Calculated properties

Task: estimate the HSE result for ordered Cs0.5Rb0.5NaS [P4mm, No. 99].
Answer: formation energy from the elements -1.16 eV/atom

Q: What does GGA-PBEsol give for ScZrSi2As2 [P4mm]?
A: The formation energy from the elements is -0.74 eV/atom.

Q: What does PET-OMAD-S (machine-learned potential) give for CaCd5 [P6/mmm, No. 191]?
A: The formation energy from the elements is -0.21 eV/atom.

Task: estimate the AM05 result for Pt2Si2Zn [C2/m, No. 12].
Answer: formation energy from the elements -0.54 eV/atom

Q: What does DFT-LDA give for Fe5Al3 [Im-3m]?
A: The formation energy from the elements is -0.36 eV/atom.

Q: What does PET-OMat-S (machine-learned potential) give for Co5Nb2Rh [I4/mmm, No. 139]?
A: The formation energy from the elements is -0.19 eV/atom.

Q: What does MACE-MPA-0 (machine-learned potential) give for ordered K0.5Na0.5SbO2 [C2, No. 5]?
A: The formation energy from the elements is -1.65 eV/atom.

Task: estimate the HSE result for MoSi2Ti [Immm, No. 71] (remark: doubtful: it includes the strain energy of another functional's geometry).
Answer: formation energy from the elements -0.37 eV/atom

Task: estimate the MACE-MPA-0 (machine-learned potential) result for AlBa2O6Ru [Fm-3m, No. 225] (remark: not the ground state).
Answer: formation energy from the elements -2.36 eV/atom

Task: estimate the r²SCAN result for Ir2Mg3RhSn3 [P-62m, No. 189].
Answer: formation energy from the elements -0.41 eV/atom

Q: What does DFT-LDA give for InGa4BSb6 [P3m1] (remark: doubtful: it includes the strain energy of another functional's geometry)?
A: The formation energy from the elements is 0.08 eV/atom.

Q: What does GGA-PBEsol give for ordered AlP0.4As0.4Sb0.2 [I-4m2, No. 119]?
A: The formation energy from the elements is -0.40 eV/atom.

Q: What does GGA-PBEsol give for CGaHf2 [P6_3/mmc, No. 194]?
A: The formation energy from the elements is -0.81 eV/atom.

Q: What does RPA@r2SCAN give for KLaO2 [P63/mmc]?
A: The formation energy from the elements is -2.82 eV/atom.

Task: estimate the r2SCAN-L result for HgPSb [Cm, No. 8] (remark: doubtful: it includes the strain energy of another functional's geometry).
Answer: formation energy from the elements 0.09 eV/atom

Task: estimate the PET-MAD-S 1.6 (machine-learned potential) result for AlW3 [P4/mmm, No. 123].
Answer: formation energy from the elements 0.14 eV/atom

Task: estimate the r2SCAN+D3(BJ)-ATM result for ordered Cd0.5Zn0.5Se0.5Te0.5 [I2_12_12_1, No. 24].
Answer: formation energy from the elements -0.64 eV/atom

Q: What does r2SCAN+D4 give for Na2CuGaF6 [C2/m]?
A: The formation energy from the elements is -2.59 eV/atom.

Task: estimate the HSE result for ordered Cd0.6Zn0.4Te [Imm2, No. 44] (remark: doubtful: it includes the strain energy of another functional's geometry).
Answer: formation energy from the elements -0.60 eV/atom

Task: estimate the r²SCAN result for Mo2NbSi8W [Pmmm, No. 47].
Answer: formation energy from the elements -0.42 eV/atom

Task: estimate the DFT-LDA result for As2ClFO6Ti [P3, No. 143] (remark: doubtful: it relaxed to a cell whose proportions differ from the given one's by over 8%).
Answer: formation energy from the elements -1.92 eV/atom

Q: What does HSE give for ordered Sn0.5Si0.5P [I-42d, No. 122]?
A: The formation energy from the elements is 0.07 eV/atom.

Task: estimate the MACE-MPA-0 (machine-learned potential) result for Ba2CuSe3 [Immm, No. 71].
Answer: formation energy from the elements -1.37 eV/atom

Task: estimate the HSE result for Rb2TiF4Cl2 [C2/m].
Answer: formation energy from the elements -2.91 eV/atom

Task: estimate the GGA-PBEsol result for HfNbTa2Ge2 [Cmcm].
Answer: formation energy from the elements -0.50 eV/atom

Q: What does GGA-PBEsol give for Hf3LuPd4 [Cm, No. 8]?
A: The formation energy from the elements is -0.72 eV/atom.

Q: What does HSE give for MgS4Te2Zn5 [Cm, No. 8]?
A: The formation energy from the elements is -0.90 eV/atom.

Task: estimate the r²SCAN result for AsIn4N2P [P3m1, No. 156].
Answer: formation energy from the elements -0.03 eV/atom

Task: estimate the rev-vdW-DF2 result for Ti2InAl [I-4m2].
Answer: formation energy from the elements -0.22 eV/atom

Q: What does DFT-LDA give for Ti6ZnAs2 [P-62m]?
A: The formation energy from the elements is -0.65 eV/atom.

Q: What does rev-vdW-DF2 give for ordered ZrS1.5Se0.5 [P3m1, No. 156]?
A: The formation energy from the elements is -1.46 eV/atom.

Task: estimate the r²SCAN result for RhV [Pmma, No. 51].
Answer: formation energy from the elements -0.37 eV/atom